DFT results

Cs1 O6 Pu1 Sb1 in Imma
functional: r2SCAN meta-GGA
hole effective mass along the b axis: 2.9 m0
hole effective mass along c: 17 m0
hole mass along the a-axis: 36 m0

Ga5 La3 Mn1 O14 in P321
functional: r2SCAN+U
m* of holes parallel to the (001) plane: 12 m0
hole effective mass along c: 17 m0